Relaxed structures from a DFT study of a neutral As atom on C's site in clean diamond(001)-2×1

They can include metastable forms and reference structures, such as a clean host or a free molecule. Learned potentials proposed many of the starting structures, and made any amorphous part.

A slab (AsC223H16, net moment 1 μB), relaxed in r2SCAN+rVV10 with the first 48 atoms held:
240
Lattice="10.0618 0 0 0 10.0618 0 0 0 25" pbc="T T F"
H 1.184 0 6
H 3.847 0 6
H 6.215 0 6
H 8.878 0 6
H 1.184 2.515 6
H 3.847 2.515 6
H 6.215 2.515 6
H 8.878 2.515 6
H 1.184 5.031 6
H 3.847 5.031 6
H 6.215 5.031 6
H 8.878 5.031 6
H 1.184 7.546 6
H 3.847 7.546 6
H 6.215 7.546 6
H 8.878 7.546 6
C 0.8 0 7.01
C 4.231 0 7.01
C 5.831 0 7.01
C 9.262 0 7.01
C 0.8 2.515 7.01
C 4.231 2.515 7.01
C 5.831 2.515 7.01
C 9.262 2.515 7.01
C 0.8 5.031 7.01
C 4.231 5.031 7.01
C 5.831 5.031 7.01
C 9.262 5.031 7.01
C 0.8 7.546 7.01
C 4.231 7.546 7.01
C 5.831 7.546 7.01
C 9.262 7.546 7.01
C 1.258 1.258 7.785
C 3.773 1.258 7.785
C 6.289 1.258 7.785
C 8.804 1.258 7.785
C 1.258 3.773 7.785
C 3.773 3.773 7.785
C 6.289 3.773 7.785
C 8.804 3.773 7.785
C 1.258 6.289 7.785
C 3.773 6.289 7.785
C 6.289 6.289 7.785
C 8.804 6.289 7.785
C 1.258 8.804 7.785
C 3.773 8.804 7.785
C 6.289 8.804 7.785
C 8.804 8.804 7.785
C 2.516 1.258 8.624
C 7.546 1.258 8.624
C 2.516 3.773 8.624
C 7.546 3.773 8.624
C 2.516 6.289 8.624
C 7.546 6.289 8.624
C 2.516 8.804 8.624
C 7.546 8.804 8.624
C 0 1.258 8.781
C 5.031 1.258 8.781
C 0 3.773 8.781
C 5.031 3.773 8.781
C 0 6.289 8.781
C 5.031 6.289 8.781
C 0 8.804 8.782
C 5.031 8.804 8.781
C 2.516 0 9.547
C 7.546 0 9.547
C 2.516 2.516 9.547
C 7.546 2.516 9.547
C 2.516 5.031 9.547
C 7.546 5.031 9.547
C 2.516 7.546 9.547
C 7.546 7.546 9.547
C 0 0 9.633
C 5.031 0 9.633
C 0 2.516 9.633
C 5.031 2.516 9.633
C 0 5.031 9.633
C 5.031 5.031 9.633
C 0 7.546 9.633
C 5.031 7.546 9.633
C 1.269 0 10.48
C 3.763 0 10.481
C 6.299 0 10.481
C 8.792 0 10.48
C 1.269 2.516 10.48
C 3.763 2.516 10.481
C 6.299 2.516 10.481
C 8.793 2.516 10.48
C 1.269 5.031 10.481
C 3.763 5.031 10.481
C 6.299 5.031 10.481
C 8.793 5.031 10.48
C 1.269 7.546 10.48
C 3.763 7.546 10.481
C 6.299 7.546 10.481
C 8.792 7.546 10.48
C 1.271 1.258 11.369
C 3.761 1.258 11.37
C 6.3 1.259 11.37
C 8.791 1.259 11.369
C 1.271 3.773 11.37
C 3.761 3.773 11.371
C 6.3 3.773 11.371
C 8.791 3.773 11.37
C 1.271 6.288 11.369
C 3.761 6.288 11.37
C 6.3 6.288 11.37
C 8.791 6.288 11.369
C 1.271 8.804 11.369
C 3.762 8.804 11.37
C 6.3 8.804 11.37
C 8.79 8.804 11.369
C 0 1.258 12.257
C 2.517 1.259 12.26
C 5.031 1.259 12.261
C 7.545 1.259 12.26
C 0 3.773 12.258
C 2.517 3.773 12.261
C 5.031 3.773 12.262
C 7.545 3.773 12.261
C 0 6.288 12.257
C 2.517 6.288 12.26
C 5.031 6.287 12.261
C 7.545 6.287 12.26
C -0.001 8.804 12.256
C 2.518 8.804 12.26
C 5.031 8.804 12.26
C 7.544 8.804 12.26
C 2.517 0.002 13.142
C 7.545 0.002 13.142
C 2.517 2.516 13.145
C 7.544 2.517 13.144
C 2.517 5.03 13.145
C 7.544 5.03 13.144
C 2.517 7.545 13.142
C 7.545 7.544 13.142
C 0 -0.001 13.15
C 5.031 0.001 13.156
C 0 2.516 13.153
C 5.031 2.517 13.159
C 0 5.031 13.153
C 5.031 5.03 13.159
C 0 7.547 13.15
C 5.031 7.545 13.156
C 1.277 -0.001 14.033
C 3.756 0.003 14.04
C 6.307 0.003 14.041
C 8.784 0 14.034
C 1.279 2.515 14.037
C 3.755 2.517 14.046
C 6.306 2.518 14.045
C 8.784 2.515 14.036
C 1.279 5.031 14.037
C 3.755 5.029 14.046
C 6.306 5.028 14.045
C 8.784 5.031 14.036
C 1.277 7.547 14.033
C 3.756 7.544 14.04
C 6.307 7.543 14.041
C 8.784 7.547 14.034
C 1.277 1.254 14.92
C 3.755 1.262 14.936
C 6.307 1.264 14.936
C 8.784 1.256 14.922
C 1.28 3.773 14.928
C 3.754 3.773 14.94
C 6.305 3.773 14.94
C 8.784 3.773 14.923
C 1.277 6.293 14.92
C 3.755 6.284 14.936
C 6.307 6.283 14.936
C 8.784 6.29 14.922
C 1.278 8.804 14.921
C 3.753 8.804 14.923
C 6.311 8.804 14.922
C 8.784 8.804 14.922
C 0 1.256 15.74
C 0 3.773 15.741
C 0 6.29 15.74
C 0 8.804 15.74
C 5.034 8.804 15.734
C 5.032 1.271 15.77
C 5.028 3.773 15.775
C 5.032 6.275 15.77
C 2.508 1.251 15.887
C 7.55 1.257 15.891
C 2.518 3.773 15.902
C 7.549 3.773 15.893
C 2.508 6.296 15.887
C 7.55 6.29 15.891
C 2.513 8.804 15.889
C 7.549 8.804 15.891
C 0.001 -0.001 16.578
C 0 2.514 16.577
C 5.022 2.552 16.642
C 0 5.032 16.577
C 5.022 4.994 16.642
C 0 7.547 16.578
C 5.038 7.553 16.575
C 5.038 10.056 16.575
C 2.507 2.495 16.83
C 7.554 2.508 16.825
C 7.554 5.038 16.825
C 2.507 5.051 16.83
C 7.55 7.548 16.832
C 2.514 7.553 16.83
C 2.514 10.055 16.83
C 7.55 10.06 16.832
C 8.894 -0.001 17.635
C 3.829 2.443 17.636
C 1.165 2.511 17.631
C 8.894 2.514 17.631
C 1.165 5.036 17.631
C 8.894 5.033 17.631
C 3.829 5.103 17.636
C 1.169 7.549 17.636
C 8.894 7.547 17.635
C 3.866 7.571 17.627
C 6.206 7.551 17.631
C 3.866 10.037 17.627
C 1.169 10.06 17.636
C 6.206 10.057 17.631
C 6.226 2.528 17.658
C 6.226 5.018 17.658
C 4.337 1.216 18.285
C 5.736 1.248 18.318
C 0.699 1.256 18.32
C 9.363 1.257 18.319
C 0.702 3.773 18.318
C 9.361 3.773 18.315
C 0.699 6.29 18.32
C 4.337 6.33 18.285
C 5.736 6.299 18.318
C 9.363 6.29 18.319
C 0.699 8.804 18.321
C 4.335 8.804 18.319
C 5.742 8.804 18.325
C 9.362 8.804 18.321
C 5.998 3.773 18.446
As 4.084 3.773 19.063

A slab (AsC223H16, net moment 1 μB), relaxed in r2SCAN+rVV10 with the first 48 atoms held:
240
Lattice="10.0618 0 0 0 10.0618 0 0 0 25" pbc="T T F"
H 1.184 0 6
H 3.847 0 6
H 6.215 0 6
H 8.878 0 6
H 1.184 2.515 6
H 3.847 2.515 6
H 6.215 2.515 6
H 8.878 2.515 6
H 1.184 5.031 6
H 3.847 5.031 6
H 6.215 5.031 6
H 8.878 5.031 6
H 1.184 7.546 6
H 3.847 7.546 6
H 6.215 7.546 6
H 8.878 7.546 6
C 0.8 0 7.01
C 4.231 0 7.01
C 5.831 0 7.01
C 9.262 0 7.01
C 0.8 2.515 7.01
C 4.231 2.515 7.01
C 5.831 2.515 7.01
C 9.262 2.515 7.01
C 0.8 5.031 7.01
C 4.231 5.031 7.01
C 5.831 5.031 7.01
C 9.262 5.031 7.01
C 0.8 7.546 7.01
C 4.231 7.546 7.01
C 5.831 7.546 7.01
C 9.262 7.546 7.01
C 1.258 1.258 7.785
C 3.773 1.258 7.785
C 6.289 1.258 7.785
C 8.804 1.258 7.785
C 1.258 3.773 7.785
C 3.773 3.773 7.785
C 6.289 3.773 7.785
C 8.804 3.773 7.785
C 1.258 6.289 7.785
C 3.773 6.289 7.785
C 6.289 6.289 7.785
C 8.804 6.289 7.785
C 1.258 8.804 7.785
C 3.773 8.804 7.785
C 6.289 8.804 7.785
C 8.804 8.804 7.785
C 2.516 1.258 8.624
C 7.546 1.258 8.623
C 2.516 3.773 8.624
C 7.546 3.773 8.623
C 2.516 6.289 8.624
C 7.546 6.289 8.624
C 2.516 8.804 8.624
C 7.546 8.804 8.624
C 0.001 1.258 8.781
C 5.03 1.258 8.781
C 0.001 3.773 8.781
C 5.03 3.773 8.781
C 0.001 6.289 8.781
C 5.03 6.289 8.781
C 0.001 8.804 8.781
C 5.03 8.804 8.781
C 2.516 0 9.547
C 7.546 0 9.546
C 2.516 2.515 9.547
C 7.546 2.515 9.546
C 2.516 5.031 9.547
C 7.546 5.031 9.546
C 2.516 7.546 9.547
C 7.546 7.546 9.546
C 0.001 0 9.633
C 5.03 0 9.633
C 0.001 2.515 9.633
C 5.03 2.515 9.633
C 0.001 5.031 9.633
C 5.03 5.031 9.633
C 0.001 7.546 9.633
C 5.03 7.546 9.633
C 1.27 0 10.481
C 3.762 0 10.482
C 6.298 0 10.481
C 8.793 0 10.48
C 1.27 2.515 10.481
C 3.762 2.515 10.482
C 6.298 2.515 10.481
C 8.793 2.515 10.48
C 1.27 5.031 10.481
C 3.762 5.03 10.482
C 6.298 5.031 10.481
C 8.793 5.031 10.48
C 1.27 7.546 10.481
C 3.762 7.546 10.482
C 6.298 7.546 10.481
C 8.793 7.546 10.479
C 1.271 1.258 11.37
C 3.761 1.258 11.372
C 6.299 1.258 11.37
C 8.791 1.258 11.368
C 1.271 3.773 11.37
C 3.761 3.772 11.372
C 6.299 3.773 11.37
C 8.791 3.773 11.368
C 1.272 6.288 11.37
C 3.761 6.288 11.371
C 6.3 6.288 11.369
C 8.792 6.289 11.368
C 1.272 8.805 11.37
C 3.761 8.805 11.371
C 6.3 8.804 11.369
C 8.792 8.804 11.368
C 0 1.258 12.257
C 2.516 1.259 12.264
C 5.029 1.259 12.263
C 7.545 1.258 12.258
C 0 3.773 12.257
C 2.516 3.772 12.264
C 5.029 3.772 12.263
C 7.545 3.773 12.258
C 0.002 6.289 12.256
C 2.518 6.288 12.263
C 5.029 6.288 12.261
C 7.546 6.289 12.256
C 0.002 8.804 12.256
C 2.518 8.805 12.263
C 5.029 8.805 12.261
C 7.546 8.804 12.256
C 2.517 0.003 13.147
C 7.545 0 13.138
C 2.516 2.515 13.149
C 7.543 2.515 13.141
C -0.001 5.032 13.15
C 2.517 5.028 13.147
C 7.545 5.031 13.138
C 2.519 7.546 13.146
C 7.548 7.546 13.138
C -0.001 10.061 13.15
C 5.03 0.003 13.159
C 5.029 2.515 13.162
C 10.06 2.515 13.152
C 5.03 5.028 13.159
C 0.004 7.546 13.152
C 5.031 7.546 13.156
C 6.309 0.002 14.037
C 1.275 2.515 14.04
C 6.305 2.515 14.044
C 8.781 2.515 14.033
C 1.275 5.033 14.036
C 6.309 5.029 14.037
C 8.782 5.032 14.03
C 1.284 7.546 14.041
C 3.756 7.546 14.044
C 6.311 7.546 14.034
C 8.79 7.546 14.03
C 1.275 10.059 14.036
C 8.782 10.06 14.029
C 3.753 0.005 14.05
C 3.753 2.515 14.054
C 3.753 5.026 14.05
C 1.265 1.249 14.923
C 6.307 1.256 14.933
C 8.775 1.254 14.917
C 1.265 3.782 14.923
C 6.307 3.775 14.933
C 8.775 3.777 14.917
C 1.284 6.287 14.93
C 3.758 6.284 14.934
C 6.315 6.287 14.919
C 8.79 6.29 14.916
C 1.284 8.806 14.93
C 3.758 8.809 14.934
C 6.315 8.806 14.919
C 8.79 8.803 14.916
C 3.752 1.266 14.951
C 3.752 3.765 14.951
C 10.043 1.253 15.737
C 10.043 3.778 15.737
C 0.005 6.289 15.742
C 5.042 6.282 15.744
C 0.005 8.804 15.742
C 5.042 8.811 15.744
C 5.039 1.262 15.779
C 5.039 3.769 15.779
C 2.494 1.248 15.903
C 7.543 1.255 15.891
C 2.494 3.783 15.903
C 7.543 3.776 15.891
C 2.524 6.287 15.908
C 7.559 6.291 15.876
C 2.524 8.806 15.908
C 7.559 8.802 15.876
C 5.046 0.002 16.606
C 5.071 2.516 16.625
C 10.002 2.515 16.565
C 5.046 5.028 16.607
C 10.06 5.033 16.582
C 0.007 7.546 16.577
C 5.05 7.546 16.558
C 10.06 10.059 16.582
C 2.338 2.515 16.788
C 7.537 2.515 16.839
C 7.559 5.043 16.817
C 2.528 7.546 16.843
C 7.562 7.546 16.811
C 7.559 10.05 16.816
C 2.527 5.032 16.87
C 2.527 10.061 16.869
C 1.058 2.515 17.586
C 8.857 2.515 17.624
C 6.244 5.046 17.628
C 8.886 5.039 17.63
C 1.172 7.546 17.641
C 3.891 7.546 17.62
C 6.227 7.546 17.599
C 8.898 7.546 17.623
C 6.244 10.046 17.627
C 8.886 10.054 17.63
C 1.165 0.002 17.654
C 6.23 2.516 17.7
C 1.165 5.029 17.654
C 3.92 5.08 17.683
C 3.92 10.013 17.682
As 3.744 2.518 18.025
C 0.664 1.263 18.319
C 9.329 1.254 18.311
C 0.664 3.768 18.319
C 9.329 3.777 18.311
C 0.695 6.29 18.33
C 4.373 6.335 18.308
C 5.777 6.313 18.308
C 9.358 6.293 18.319
C 0.695 8.803 18.33
C 4.373 8.758 18.308
C 5.777 8.78 18.308
C 9.358 8.799 18.319
C 5.845 1.203 18.389
C 5.847 3.828 18.392
C 4.45 1.01 18.668
C 4.45 4.023 18.673

A slab (AsC223H16, net moment 1 μB), relaxed in r2SCAN+rVV10 with the first 48 atoms held:
240
Lattice="10.0618 0 0 0 10.0618 0 0 0 25" pbc="T T F"
H 1.184 0 6
H 3.847 0 6
H 6.215 0 6
H 8.878 0 6
H 1.184 2.515 6
H 3.847 2.515 6
H 6.215 2.515 6
H 8.878 2.515 6
H 1.184 5.031 6
H 3.847 5.031 6
H 6.215 5.031 6
H 8.878 5.031 6
H 1.184 7.546 6
H 3.847 7.546 6
H 6.215 7.546 6
H 8.878 7.546 6
C 0.8 0 7.01
C 4.231 0 7.01
C 5.831 0 7.01
C 9.262 0 7.01
C 0.8 2.515 7.01
C 4.231 2.515 7.01
C 5.831 2.515 7.01
C 9.262 2.515 7.01
C 0.8 5.031 7.01
C 4.231 5.031 7.01
C 5.831 5.031 7.01
C 9.262 5.031 7.01
C 0.8 7.546 7.01
C 4.231 7.546 7.01
C 5.831 7.546 7.01
C 9.262 7.546 7.01
C 1.258 1.258 7.785
C 3.773 1.258 7.785
C 6.289 1.258 7.785
C 8.804 1.258 7.785
C 1.258 3.773 7.785
C 3.773 3.773 7.785
C 6.289 3.773 7.785
C 8.804 3.773 7.785
C 1.258 6.289 7.785
C 3.773 6.289 7.785
C 6.289 6.289 7.785
C 8.804 6.289 7.785
C 1.258 8.804 7.785
C 3.773 8.804 7.785
C 6.289 8.804 7.785
C 8.804 8.804 7.785
C 2.515 1.258 8.624
C 7.546 1.258 8.624
C 2.515 3.773 8.624
C 7.546 3.773 8.624
C 2.515 6.289 8.623
C 7.546 6.288 8.623
C 2.515 8.804 8.623
C 7.546 8.804 8.623
C 0 1.258 8.782
C 5.031 1.258 8.782
C 0 3.773 8.782
C 5.031 3.773 8.782
C 0 6.289 8.781
C 5.031 6.289 8.781
C 0 8.804 8.781
C 5.031 8.804 8.781
C 2.515 0 9.547
C 7.546 0 9.547
C 2.515 2.515 9.547
C 7.546 2.515 9.547
C 2.515 5.031 9.547
C 7.546 5.03 9.547
C 2.515 7.546 9.546
C 7.546 7.546 9.545
C 0 0 9.633
C 5.031 0 9.633
C 0 2.515 9.633
C 5.031 2.515 9.633
C 0 5.031 9.633
C 5.031 5.031 9.633
C 0 7.546 9.632
C 5.031 7.546 9.632
C 1.269 0 10.481
C 3.762 0 10.481
C 6.299 0 10.481
C 8.793 0 10.481
C 1.269 2.515 10.482
C 3.762 2.515 10.482
C 6.299 2.515 10.481
C 8.793 2.515 10.481
C 1.269 5.031 10.481
C 3.762 5.031 10.481
C 6.299 5.031 10.481
C 8.793 5.031 10.481
C 1.269 7.546 10.48
C 3.762 7.546 10.48
C 6.3 7.546 10.479
C 8.792 7.546 10.479
C 1.271 1.258 11.371
C 3.76 1.258 11.371
C 6.301 1.258 11.371
C 8.792 1.258 11.371
C 1.271 3.773 11.371
C 3.76 3.773 11.371
C 6.301 3.773 11.371
C 8.792 3.773 11.371
C 1.271 6.289 11.369
C 3.76 6.289 11.369
C 6.301 6.289 11.368
C 8.791 6.289 11.368
C 1.271 8.804 11.369
C 3.76 8.804 11.369
C 6.301 8.803 11.368
C 8.791 8.803 11.368
C 0.001 1.257 12.26
C 2.515 1.257 12.264
C 5.029 1.257 12.26
C 7.546 1.258 12.261
C 0.001 3.774 12.26
C 2.515 3.774 12.264
C 5.03 3.774 12.26
C 7.546 3.772 12.261
C 0 6.291 12.256
C 2.515 6.29 12.262
C 5.031 6.291 12.256
C 7.546 6.288 12.259
C 0 8.802 12.256
C 2.515 8.803 12.262
C 5.031 8.802 12.256
C 7.546 8.804 12.259
C 7.546 0.001 13.143
C 2.515 2.515 13.15
C 7.546 2.515 13.145
C 2.516 5.033 13.145
C 7.547 5.03 13.143
C 2.515 7.546 13.148
C 7.546 7.546 13.14
C 2.515 10.06 13.145
C 0.001 2.515 13.159
C 5.03 2.515 13.159
C 5.033 5.036 13.15
C 10.06 5.036 13.15
C 0.001 7.546 13.153
C 5.03 7.546 13.153
C 5.033 10.057 13.15
C 10.059 10.057 13.15
C 6.306 -0.001 14.037
C 8.787 -0.001 14.037
C 1.28 2.515 14.049
C 3.751 2.515 14.049
C 6.305 2.515 14.042
C 8.787 2.515 14.042
C 1.268 5.041 14.034
C 3.763 5.041 14.034
C 6.306 5.032 14.037
C 8.787 5.031 14.037
C 1.278 7.546 14.045
C 3.752 7.546 14.045
C 6.305 7.546 14.032
C 8.788 7.546 14.032
C 1.268 10.052 14.034
C 3.763 10.052 14.034
C 1.264 1.236 14.925
C 3.767 1.236 14.925
C 6.307 1.258 14.93
C 8.785 1.258 14.93
C 1.264 3.795 14.925
C 3.767 3.795 14.925
C 6.308 3.773 14.93
C 8.785 3.773 14.93
C 1.276 6.292 14.938
C 3.755 6.292 14.938
C 6.307 6.291 14.92
C 8.786 6.291 14.92
C 1.276 8.8 14.938
C 3.755 8.8 14.938
C 6.307 8.802 14.92
C 8.785 8.802 14.92
C 2.515 1.126 15.835
C 5.037 1.257 15.773
C 10.056 1.257 15.773
C 5.037 3.774 15.773
C 10.056 3.774 15.773
C 2.516 3.905 15.835
C 5.034 6.288 15.751
C 10.06 6.288 15.751
C 5.033 8.805 15.751
C 10.059 8.805 15.751
C 7.546 1.253 15.883
C 7.546 3.778 15.883
C 2.516 6.309 15.928
C 7.547 6.295 15.873
C 2.515 8.784 15.928
C 7.546 8.798 15.873
C 5.08 2.516 16.642
C 10.013 2.515 16.643
C 5.046 5.033 16.6
C 10.048 5.032 16.6
C 5.037 7.546 16.584
C 10.055 7.547 16.584
C 5.045 10.061 16.601
C 10.046 10.06 16.6
C 7.546 2.515 16.817
C 7.547 5.053 16.805
C 7.546 7.546 16.814
C 7.546 10.04 16.805
C 2.516 5.069 16.874
C 2.515 7.546 16.865
C 2.515 10.023 16.874
As 2.515 2.515 17.032
C 8.853 5.049 17.619
C 6.241 5.05 17.62
C 6.217 7.546 17.623
C 8.876 7.547 17.622
C 6.239 10.043 17.619
C 8.852 10.043 17.62
C 1.115 0.003 17.685
C 3.914 0.003 17.687
C 6.274 2.515 17.652
C 8.819 2.516 17.652
C 1.117 5.028 17.687
C 3.915 5.028 17.685
C 1.148 7.546 17.658
C 3.883 7.547 17.658
C 0.935 2.514 17.874
C 4.095 2.516 17.873
C 0.658 6.296 18.342
C 4.373 6.296 18.34
C 5.769 6.299 18.319
C 9.327 6.299 18.316
C 0.657 8.797 18.34
C 4.372 8.796 18.342
C 5.766 8.794 18.316
C 9.324 8.794 18.319
C 5.863 1.224 18.353
C 9.228 1.224 18.353
C 5.864 3.807 18.351
C 9.229 3.807 18.352
C 0.552 1.219 18.466
C 4.478 1.22 18.465
C 0.553 3.81 18.465
C 4.479 3.812 18.464

A slab (AsC223H16, net moment 1 μB), relaxed in r2SCAN+rVV10 with the first 48 atoms held:
240
Lattice="10.0618 0 0 0 10.0618 0 0 0 25" pbc="T T F"
H 1.184 0 6
H 3.847 0 6
H 6.215 0 6
H 8.878 0 6
H 1.184 2.515 6
H 3.847 2.515 6
H 6.215 2.515 6
H 8.878 2.515 6
H 1.184 5.031 6
H 3.847 5.031 6
H 6.215 5.031 6
H 8.878 5.031 6
H 1.184 7.546 6
H 3.847 7.546 6
H 6.215 7.546 6
H 8.878 7.546 6
C 0.8 0 7.01
C 4.231 0 7.01
C 5.831 0 7.01
C 9.262 0 7.01
C 0.8 2.515 7.01
C 4.231 2.515 7.01
C 5.831 2.515 7.01
C 9.262 2.515 7.01
C 0.8 5.031 7.01
C 4.231 5.031 7.01
C 5.831 5.031 7.01
C 9.262 5.031 7.01
C 0.8 7.546 7.01
C 4.231 7.546 7.01
C 5.831 7.546 7.01
C 9.262 7.546 7.01
C 1.258 1.258 7.785
C 3.773 1.258 7.785
C 6.289 1.258 7.785
C 8.804 1.258 7.785
C 1.258 3.773 7.785
C 3.773 3.773 7.785
C 6.289 3.773 7.785
C 8.804 3.773 7.785
C 1.258 6.289 7.785
C 3.773 6.289 7.785
C 6.289 6.289 7.785
C 8.804 6.289 7.785
C 1.258 8.804 7.785
C 3.773 8.804 7.785
C 6.289 8.804 7.785
C 8.804 8.804 7.785
C 2.515 1.258 8.624
C 7.547 1.258 8.624
C 2.515 3.773 8.624
C 7.547 3.773 8.624
C 2.515 6.289 8.624
C 7.547 6.289 8.624
C 2.515 8.804 8.624
C 7.547 8.804 8.624
C 0 1.258 8.781
C 5.031 1.258 8.782
C 0 3.773 8.781
C 5.031 3.773 8.782
C 0 6.288 8.781
C 5.031 6.289 8.781
C 0 8.804 8.781
C 5.031 8.804 8.781
C 2.515 0 9.547
C 7.547 0 9.547
C 2.515 2.515 9.548
C 7.547 2.515 9.548
C 2.515 5.031 9.547
C 7.547 5.031 9.547
C 2.515 7.546 9.546
C 7.547 7.546 9.546
C 0 0.001 9.633
C 5.031 0 9.633
C 0 2.515 9.633
C 5.031 2.515 9.634
C 0 5.03 9.633
C 5.031 5.031 9.633
C 0 7.546 9.63
C 5.031 7.546 9.632
C 1.268 0 10.481
C 3.762 0 10.481
C 6.3 0 10.481
C 8.794 0 10.481
C 1.268 2.515 10.482
C 3.762 2.515 10.482
C 6.3 2.515 10.482
C 8.794 2.515 10.482
C 1.268 5.031 10.481
C 3.762 5.031 10.481
C 6.3 5.031 10.481
C 8.794 5.031 10.481
C 1.266 7.546 10.479
C 3.762 7.546 10.479
C 6.3 7.546 10.479
C 8.796 7.546 10.479
C 1.269 1.259 11.372
C 3.76 1.258 11.371
C 6.302 1.258 11.371
C 8.793 1.259 11.372
C 1.269 3.772 11.372
C 3.76 3.773 11.371
C 6.302 3.773 11.371
C 8.793 3.772 11.372
C 1.268 6.29 11.368
C 3.759 6.29 11.368
C 6.302 6.29 11.368
C 8.794 6.29 11.368
C 1.268 8.803 11.368
C 3.759 8.803 11.368
C 6.302 8.803 11.368
C 8.794 8.803 11.368
C 0 1.258 12.265
C 2.514 1.257 12.262
C 5.031 1.257 12.261
C 7.548 1.257 12.262
C 0 3.773 12.265
C 2.514 3.774 12.262
C 5.031 3.774 12.261
C 7.548 3.774 12.262
C 0 6.289 12.262
C 2.51 6.291 12.256
C 5.031 6.291 12.257
C 7.551 6.291 12.256
C 0 8.804 12.262
C 2.51 8.801 12.256
C 5.031 8.802 12.257
C 7.552 8.801 12.256
C 2.515 2.515 13.148
C 7.547 2.515 13.148
C 2.508 5.038 13.137
C 7.554 5.038 13.137
C 2.512 7.546 13.141
C 7.55 7.546 13.141
C 2.508 10.055 13.137
C 7.554 10.055 13.137
C 0 0.001 13.161
C 0 2.515 13.164
C 5.031 2.515 13.159
C 0 5.03 13.161
C 5.031 5.035 13.151
C 0 7.546 13.158
C 5.031 7.546 13.154
C 5.031 10.058 13.151
C 3.755 2.515 14.044
C 6.307 2.515 14.044
C 1.278 5.032 14.045
C 3.737 5.046 14.026
C 6.325 5.046 14.026
C 8.784 5.032 14.045
C 1.277 7.546 14.042
C 3.748 7.546 14.036
C 6.314 7.546 14.036
C 8.785 7.546 14.042
C 3.737 10.047 14.026
C 6.325 10.047 14.026
C 1.278 10.06 14.045
C 8.784 10.06 14.045
C 1.281 2.515 14.051
C 8.781 2.515 14.051
C 3.738 1.23 14.915
C 6.324 1.23 14.915
C 1.279 1.257 14.941
C 8.783 1.257 14.941
C 1.279 3.774 14.941
C 3.737 3.801 14.915
C 6.324 3.801 14.915
C 8.782 3.774 14.941
C 1.278 6.289 14.934
C 3.748 6.296 14.928
C 6.314 6.296 14.928
C 8.784 6.289 14.934
C 1.278 8.803 14.934
C 3.748 8.796 14.928
C 6.314 8.796 14.928
C 8.784 8.803 14.934
C 5.032 1.094 15.668
C 5.03 3.937 15.668
C 5.031 6.316 15.748
C 5.031 8.776 15.748
C 0 1.256 15.755
C 0 3.775 15.755
C 0 6.289 15.753
C 0 8.803 15.753
C 2.514 1.25 15.927
C 7.548 1.25 15.927
C 2.514 3.781 15.927
C 7.548 3.781 15.927
C 2.514 6.292 15.904
C 7.547 6.292 15.904
C 2.514 8.801 15.904
C 7.548 8.801 15.904
C 0 2.515 16.592
C 0 5.033 16.593
C 5.03 5.092 16.593
C 0 7.546 16.591
C 5.031 7.546 16.577
C 5.032 10.001 16.593
C 0 10.06 16.593
As 5.031 2.515 16.74
C 2.516 7.546 16.845
C 7.546 7.546 16.845
C 2.472 2.515 16.91
C 7.59 2.516 16.91
C 2.518 5.038 16.857
C 7.543 5.038 16.856
C 2.519 10.054 16.856
C 7.544 10.055 16.857
C 1.137 2.516 17.644
C 8.925 2.515 17.644
C 1.169 7.546 17.648
C 3.865 7.546 17.638
C 6.196 7.546 17.638
C 8.893 7.546 17.648
C 1.169 5.034 17.653
C 3.869 5.039 17.659
C 6.191 5.04 17.657
C 8.892 5.034 17.654
C 1.17 10.058 17.654
C 3.871 10.053 17.657
C 6.193 10.053 17.659
C 8.893 10.058 17.653
C 3.682 2.514 17.939
C 6.38 2.517 17.939
C 0.695 1.253 18.336
C 9.367 1.253 18.336
C 0.694 3.778 18.336
C 9.367 3.777 18.336
C 0.699 6.291 18.336
C 4.334 6.304 18.331
C 5.726 6.303 18.33
C 9.362 6.291 18.336
C 0.699 8.802 18.336
C 4.336 8.789 18.33
C 5.728 8.789 18.331
C 9.363 8.802 18.336
C 4.305 1.209 18.463
C 5.76 1.21 18.467
C 4.302 3.821 18.467
C 5.757 3.821 18.463
